First-principles data

Task: estimate the r²SCAN result for orthorhombic cadmium orthostannate (ε_[001] = +2.25%, uniaxial) (remark: without LO-TO splitting).
Answer: highest zone-center phonon 606 cm-1

Q: What does PET-MAD-S 1.6 (machine-learned potential) give for In4GaSb5 (space group R3m) (remark: without LO-TO splitting)?
A: The highest zone-center phonon is 205 cm-1.

Q: What does GGA-PBEsol give for ZnNi2Sb (space group Fm-3m) (remark: without LO-TO splitting)?
A: The highest zone-center phonon is 180 cm-1.

Task: estimate the GGA-PBEsol result for Ga4PAsSb2 (space group R3m) (at 6 GPa) (remark: without LO-TO splitting).
Answer: highest zone-center phonon 377 cm-1

Q: What does GGA-PBEsol give for LiLa2CuO2S2 (space group P-4m2) (+0.8% biaxial strain in the (100) plane) (remark: without LO-TO splitting)?
A: The highest zone-center phonon is 479 cm-1.

Q: What does GGA-PBEsol give for NaIn2I3 (space group Immm) (remark: without LO-TO splitting)?
A: The highest zone-center phonon is 129 cm-1.

Q: What does GGA-PBEsol give for Nb2Si (space group I4/mcm, #140) (remark: without LO-TO splitting)?
A: The highest zone-center phonon is 421 cm-1.

Task: estimate the r²SCAN result for CsSiS3 (space group P-1) (-1.5% uniaxial strain along [100]) (remark: without LO-TO splitting).
Answer: highest zone-center phonon 561 cm-1

Task: estimate the PET-OMat-S (machine-learned potential) result for Al3BInN5 (space group R3m, #160) (remark: without LO-TO splitting).
Answer: highest zone-center phonon 1103 cm-1

Task: estimate the r2SCAN+rVV10 result for Se5Te3W4 (space group P3m1, #156) (ε_[1-100] = +3%, uniaxial) (remark: without LO-TO splitting).
Answer: highest zone-center phonon 296 cm-1

Task: estimate the HISS result for CuPd2Pt (space group Cmmm, #65) (remark: without LO-TO splitting).
Answer: highest zone-center phonon 243 cm-1

Task: estimate the MACE-MPA-0 (machine-learned potential) result for GeSe5Sn4 (space group R-3m, #166) (remark: without LO-TO splitting).
Answer: highest zone-center phonon 158 cm-1

Task: estimate the HSE06 result for CuHfSi2 (space group P4/nmm, #129) (biaxially strained by +1.2% in the (001) plane) (remark: without LO-TO splitting).
Answer: highest zone-center phonon 346 cm-1

Q: What does PET-OMat-S (machine-learned potential) give for Fe2Mn3Ni (space group C2/m) (on the lattice of Fe2Pd3Ni) (remark: without LO-TO splitting)?
A: The highest zone-center phonon is 217 cm-1.

Q: What does GGA-PBEsol give for Cu5Ga (space group Cmmm) (+2% biaxial strain in the (001) plane, other dimensions held) (remark: without LO-TO splitting)?
A: The highest zone-center phonon is 221 cm-1.

Task: estimate the GGA-PBEsol result for Mo2GaC (space group R-3m) (on the lattice of Cr2GaC) (remark: doubtful: it relaxed to a cell whose proportions differ from the given one's by over 8%; without LO-TO splitting).
Answer: highest zone-center phonon 805 cm-1